Relaxed structures from a DFT study of Re on Ti's site in TiO2 (P42/mnm)

They can include metastable forms and reference structures, such as a clean host or a free molecule. Learned potentials proposed many of the starting structures, and made any amorphous part.

A periodic cell (O96ReTi47, charge +1, net moment 2 μB), relaxed in HSE06:
144
Lattice="0 9.1924 8.8595 9.1924 0 -8.8595 0 9.1924 -8.8595" pbc="T T T"
O 7.818 7.818 -14.767
Re 9.174 9.173 -14.767
O 8.299 5.491 -13.29
O 8.314 10.08 -13.315
Ti 9.148 4.616 -11.817
O 7.779 7.799 -11.814
Ti 4.538 9.202 -11.814
O 6.011 10.593 -11.816
O 7.791 12.375 -11.819
Ti 9.175 9.135 -11.745
O 8.298 5.492 -10.34
Ti 6.856 6.947 -10.317
O 5.485 8.295 -10.334
O 3.702 10.081 -10.338
O 8.301 10.078 -10.33
Ti 6.861 11.418 -10.345
O 5.486 12.889 -10.332
O 8.295 14.676 -10.34
O 7.775 3.202 -8.865
Ti 4.64 4.603 -8.868
Ti 9.118 4.594 -8.856
O 5.996 6.001 -8.864
O 3.183 7.79 -8.855
O 7.784 7.787 -8.861
Ti 4.556 9.211 -8.859
O 1.405 10.591 -8.855
O 6 10.594 -8.862
O 7.791 12.38 -8.855
Ti 4.609 13.732 -8.868
O 6.002 15.189 -8.856
O 7.8 16.971 -8.86
O 8.273 0.91 -7.427
Ti 6.92 2.318 -7.382
O 5.483 3.711 -7.387
O 3.706 5.491 -7.383
O 8.302 5.491 -7.384
Ti 2.372 6.886 -7.385
Ti 6.893 6.953 -7.374
O 0.889 8.313 -7.359
O 5.491 8.3 -7.385
O 3.696 10.085 -7.381
O 8.304 10.085 -7.384
Ti 2.269 11.492 -7.428
Ti 6.929 11.513 -7.378
O 5.488 12.891 -7.382
O 8.297 14.683 -7.38
Ti 6.863 16.012 -7.405
O 6.002 1.405 -5.909
O 3.194 3.193 -5.907
O 7.781 3.188 -5.91
Ti 4.64 4.638 -5.907
O 1.406 6.001 -5.906
O 6 5.999 -5.907
O 3.189 7.78 -5.905
O 7.784 7.783 -5.907
Ti 4.644 9.248 -5.897
O 1.373 10.564 -5.907
O 5.999 10.597 -5.911
O 3.183 12.375 -5.907
O 7.785 12.379 -5.91
Ti 4.531 13.722 -5.907
O 6.014 15.206 -5.907
O 3.71 0.899 -4.43
Ti 2.306 2.363 -4.432
Ti 6.892 2.375 -4.427
O 0.898 3.707 -4.432
O 5.492 3.705 -4.432
O 3.711 5.482 -4.428
O 8.301 5.491 -4.43
Ti 2.322 6.923 -4.43
Ti 6.955 6.887 -4.44
O 0.911 8.272 -4.387
O 5.491 8.302 -4.431
O 3.698 10.081 -4.433
O 8.304 10.085 -4.433
Ti 2.303 11.457 -4.388
Ti 6.894 11.553 -4.424
O 0.893 12.888 -4.434
O 5.485 12.897 -4.435
O 3.699 14.68 -4.433
Ti 6.818 16.057 -4.41
O 5.491 17.489 -4.435
O 3.186 3.191 -2.95
O 6.002 5.995 -2.951
O 3.203 7.775 -2.95
O 7.788 7.783 -2.953
Ti 4.599 9.119 -2.957
O 1.4 10.596 -2.96
O 5.998 10.601 -2.955
O 3.191 12.375 -2.961
O 7.781 12.388 -2.959
Ti 0.025 13.75 -2.953
O 1.403 15.191 -2.952
O 5.998 15.194 -2.958
O 3.189 16.983 -2.96
Ti 4.6 4.636 -2.947
O 1.41 5.989 -2.943
Ti 4.541 13.801 -2.947
Ti 2.229 2.333 -1.497
O 0.885 3.693 -1.476
O 3.706 5.478 -1.472
Ti 2.262 6.815 -1.465
Ti 6.946 6.854 -1.499
O 0.893 8.292 -1.472
O 5.493 8.297 -1.475
O 3.694 10.077 -1.479
O 8.292 10.084 -1.484
Ti 2.335 11.422 -1.459
Ti 6.816 11.454 -1.488
O 0.89 12.894 -1.476
O 5.479 12.898 -1.483
O 3.698 14.677 -1.483
Ti 2.227 16.053 -1.467
O 0.886 17.493 -1.485
Ti 9.134 9.173 -0.07
O 3.183 3.19 0.006
O 1.41 5.998 0
O 3.196 7.78 0.004
Ti 4.611 9.146 0.005
Ti 0.034 9.199 0.041
O 1.407 10.591 0.001
O 5.99 10.602 -0.012
O 3.191 12.378 -0.005
Ti 0.005 13.728 0.001
O 1.401 15.203 0.001
O 0.889 3.697 1.477
O 3.706 5.484 1.48
Ti 2.359 6.889 1.471
O 0.894 8.303 1.478
O 5.491 8.298 1.475
O 3.707 10.09 1.476
Ti 2.362 11.503 1.476
O 0.9 12.901 1.475
Ti 0.06 4.64 2.943
Ti 0.048 13.842 2.948
O 1.406 5.998 2.955
O 3.188 7.784 2.955
Ti 0.057 9.247 2.952
Ti 4.649 9.242 2.958
O 1.407 10.598 2.952
Ti 2.326 6.932 4.425
O 0.894 8.303 4.429
Ti 0.005 9.224 5.863
O 1.399 10.598 5.904

A periodic cell (O96ReTi47, charge +1, net moment 2 μB), relaxed in HSE06:
144
Lattice="0 9.1924 8.8595 9.1924 0 -8.8595 0 9.1924 -8.8595" pbc="T T T"
O 7.798 7.78 -14.777
Ti 9.158 9.218 -14.699
O 5.493 8.3 -13.293
O 8.292 10.085 -13.285
O 7.784 7.786 -11.814
Ti 4.639 9.227 -11.815
Ti 9.134 9.16 -11.77
O 5.994 10.598 -11.81
O 7.775 12.38 -11.811
O 8.294 5.483 -10.336
Ti 6.834 6.896 -10.325
O 5.487 8.293 -10.339
O 3.7 10.082 -10.336
O 8.297 10.079 -10.334
Ti 6.88 11.543 -10.344
O 5.484 12.898 -10.333
O 8.302 14.683 -10.336
O 7.781 3.188 -8.862
Ti 4.605 4.602 -8.857
Ti 9.141 4.609 -8.868
O 5.994 5.997 -8.86
O 3.188 7.783 -8.866
O 7.78 7.783 -8.858
Ti 4.529 9.202 -8.862
O 5.997 10.594 -8.855
O 7.783 12.382 -8.862
Ti 9.121 13.795 -8.871
Ti 6.839 2.251 -7.39
O 5.48 3.708 -7.383
O 3.7 5.485 -7.384
O 8.295 5.487 -7.385
Ti 2.273 6.799 -7.391
Ti 6.93 6.928 -7.394
O 0.88 8.304 -7.411
O 5.485 8.292 -7.379
O 3.692 10.082 -7.391
O 8.3 10.081 -7.384
Ti 6.842 11.429 -7.392
Ti 2.346 11.528 -7.361
O 5.488 12.892 -7.388
O 8.292 14.682 -7.391
O 8.277 0.914 -7.339
Ti 6.909 16.081 -7.338
O 5.988 1.41 -5.901
O 3.187 3.183 -5.904
O 7.776 3.201 -5.893
Ti 4.656 4.64 -5.898
O 1.399 6.008 -5.912
O 5.999 5.996 -5.9
O 3.181 7.789 -5.907
O 7.79 7.784 -5.909
Ti 4.623 9.137 -5.905
O 1.408 10.582 -5.906
O 5.999 10.592 -5.912
O 3.189 12.379 -5.914
O 7.789 12.379 -5.903
Ti 4.621 13.747 -5.898
O 6.003 15.192 -5.912
Ti 2.363 16.1 -4.451
Ti 6.898 2.36 -4.424
O 0.894 3.706 -4.433
O 5.483 3.71 -4.424
O 3.703 5.49 -4.426
O 8.304 5.499 -4.426
Ti 6.955 6.885 -4.434
Ti 2.304 6.953 -4.447
O 0.886 8.301 -4.423
O 5.488 8.301 -4.434
O 3.699 10.084 -4.425
O 8.303 10.079 -4.439
Ti 2.272 11.416 -4.417
Ti 6.947 11.497 -4.428
O 0.887 12.886 -4.433
O 5.487 12.891 -4.436
O 3.709 14.672 -4.437
O 8.294 14.678 -4.426
Ti 6.901 16.027 -4.4
Ti 4.561 4.629 -2.96
Ti 0.054 4.652 -2.961
O 1.4 5.999 -2.951
O 3.185 7.785 -2.952
O 7.78 7.792 -2.951
Ti 4.63 9.246 -2.959
O 1.401 10.595 -2.952
O 6.005 10.591 -2.95
O 3.189 12.381 -2.956
O 7.786 12.366 -2.95
Ti 4.53 13.745 -2.959
Ti 0.062 13.847 -2.96
O 1.413 15.179 -2.961
O 6.002 15.192 -2.957
O 3.199 16.966 -2.963
O 3.189 3.189 -2.948
O 6.002 6.003 -2.948
Ti 2.298 2.36 -1.496
O 0.894 3.699 -1.475
O 3.701 5.491 -1.475
Ti 2.32 6.926 -1.48
Ti 6.842 6.917 -1.512
O 0.887 8.298 -1.477
O 5.493 8.297 -1.474
O 3.703 10.085 -1.477
O 8.303 10.071 -1.454
Ti 2.244 11.502 -1.466
Ti 6.883 11.551 -1.479
O 0.892 12.891 -1.479
O 5.487 12.892 -1.476
O 3.708 14.671 -1.481
Ti 2.326 16.106 -1.482
O 0.915 17.468 -1.522
Re 0.007 0.005 0
O 1.368 1.373 -0.006
O 3.174 3.176 0
Ti 4.638 4.641 0.004
O 1.402 5.998 -0.001
O 6.004 6.006 -0.003
O 3.189 7.786 -0.008
O 7.815 7.818 0.001
Ti 0.019 9.214 -0.001
Ti 4.54 9.197 -0.002
O 1.4 10.596 -0.004
O 5.999 10.597 0.004
O 3.189 12.384 -0.001
O 1.406 15.191 -0.002
O 0.887 3.694 1.48
O 3.704 5.482 1.471
Ti 2.27 6.813 1.474
O 0.89 8.299 1.472
O 5.49 8.296 1.478
O 3.701 10.084 1.473
Ti 2.344 11.532 1.482
O 0.894 12.893 1.48
Ti 0.009 4.537 2.942
O 1.41 5.995 2.948
Ti 0.039 9.207 2.913
Ti 4.635 9.153 2.946
Ti 0.016 13.718 2.95
O 3.194 7.78 2.953
O 1.405 10.59 2.955
O 0.898 8.296 4.424
O 3.697 10.083 4.435
Ti 2.332 11.447 4.409
Ti 0.051 9.191 5.841
O 1.391 10.598 5.908

A periodic cell (O96ReTi47, net moment 3 μB), relaxed in HSE06:
144
Lattice="0 9.1924 8.8595 9.1924 0 -8.8595 0 9.1924 -8.8595" pbc="T T T"
O 7.786 7.779 -14.766
O 8.3 5.492 -13.288
Ti 6.958 6.918 -13.278
O 5.492 8.302 -13.292
O 8.3 10.085 -13.281
Ti 9.129 4.549 -11.828
O 7.787 7.786 -11.812
Ti 4.573 9.194 -11.832
O 6.005 10.6 -11.813
O 7.789 12.387 -11.809
Ti 9.179 13.828 -11.836
Ti 6.943 11.519 -10.364
O 8.295 5.483 -10.335
Ti 6.845 6.891 -10.328
O 5.49 8.297 -10.335
O 3.71 10.09 -10.34
O 8.302 10.087 -10.335
O 5.493 12.9 -10.338
O 8.305 14.684 -10.339
O 7.79 3.184 -8.86
Ti 9.164 4.588 -8.883
O 6.001 6.002 -8.861
O 3.181 7.787 -8.863
O 7.786 7.787 -8.863
Ti 9.143 9.135 -8.858
Ti 4.654 9.265 -8.873
O 6.001 10.597 -8.86
O 7.788 12.385 -8.862
Ti 4.615 13.796 -8.849
Ti 6.877 2.282 -7.406
O 5.482 3.701 -7.384
O 3.706 5.484 -7.383
O 8.293 5.484 -7.387
Ti 6.867 6.836 -7.374
Ti 2.324 6.935 -7.401
O 5.486 8.297 -7.383
O 3.708 10.087 -7.383
O 8.3 10.085 -7.389
Ti 2.31 11.497 -7.362
Ti 6.925 11.537 -7.396
O 5.493 12.898 -7.388
O 8.304 14.682 -7.383
Ti 6.899 16.061 -7.362
O 8.275 0.908 -7.334
O 0.915 8.28 -7.335
O 5.994 1.411 -5.899
O 3.192 3.189 -5.904
O 7.784 3.199 -5.902
Ti 9.16 4.526 -5.921
Ti 4.591 4.601 -5.907
O 1.41 5.991 -5.896
O 6 5.998 -5.91
O 3.2 7.782 -5.902
O 7.786 7.786 -5.909
Ti 0.029 9.233 -5.865
Ti 4.598 9.161 -5.931
Ti 9.177 9.2 -5.918
O 1.406 10.599 -5.913
O 6 10.599 -5.909
O 3.194 12.384 -5.903
O 7.786 12.384 -5.913
Ti 4.609 13.826 -5.895
O 5.999 15.189 -5.908
Ti 6.836 11.467 -4.458
O 3.701 0.892 -4.426
Ti 2.344 2.322 -4.425
Ti 6.851 2.264 -4.441
O 5.489 3.703 -4.429
O 3.704 5.488 -4.431
O 8.302 5.492 -4.428
Ti 2.277 6.845 -4.441
Ti 6.925 6.949 -4.423
O 0.894 8.3 -4.419
O 5.492 8.301 -4.431
O 3.698 10.084 -4.43
O 8.3 10.084 -4.447
Ti 2.335 11.53 -4.409
O 0.892 12.894 -4.433
O 5.488 12.896 -4.435
O 3.704 14.683 -4.437
O 3.192 3.193 -2.959
O 1.411 6.002 -2.953
O 5.997 6 -2.955
O 7.78 7.783 -2.955
Ti 4.536 9.181 -2.971
O 1.405 10.599 -2.951
O 5.993 10.605 -2.965
O 3.19 12.385 -2.958
O 7.783 12.391 -2.959
O 1.412 15.187 -2.966
O 6 15.193 -2.953
O 3.202 16.977 -2.96
Ti 4.645 4.621 -2.947
O 3.194 7.787 -2.949
Ti 0.026 9.193 -2.935
Ti 4.617 13.802 -2.933
Ti 2.314 2.338 -1.467
O 0.894 3.705 -1.477
O 3.702 5.487 -1.478
Ti 2.295 6.854 -1.499
Ti 6.872 6.922 -1.481
O 0.89 8.296 -1.476
O 5.488 8.299 -1.477
O 3.702 10.082 -1.477
O 8.275 10.101 -1.529
Ti 2.24 11.499 -1.463
Ti 6.875 11.462 -1.493
O 0.897 12.896 -1.474
O 5.483 12.895 -1.482
O 3.707 14.68 -1.481
Ti 2.335 16.117 -1.494
O 0.915 17.473 -1.531
Re 0.002 0.001 -0.002
O 1.413 1.413 -0.003
O 3.193 3.191 -0.002
O 1.405 6 -0.002
O 6 6 -0.001
O 3.194 7.788 0
O 7.781 7.779 -0.002
Ti 4.552 9.168 -0.021
O 1.408 10.599 -0.001
O 6.007 10.596 -0.003
O 3.192 12.385 -0.003
Ti 4.544 13.736 0.011
Ti 0.039 13.846 -0.015
O 1.403 15.198 -0.002
O 0.894 3.703 1.479
O 3.702 5.486 1.473
Ti 2.275 6.881 1.463
O 0.889 8.294 1.469
O 5.489 8.298 1.478
O 3.701 10.083 1.473
Ti 2.283 11.429 1.488
O 0.895 12.896 1.476
O 1.409 6.004 2.949
O 3.194 7.787 2.947
Ti 4.598 9.13 2.938
O 1.407 10.594 2.947
Ti 0.036 13.764 2.934
Ti 2.27 6.859 4.403
O 0.894 8.3 4.415
O 0.891 12.891 4.429
Ti 0.054 9.239 5.868
O 1.406 10.6 5.906
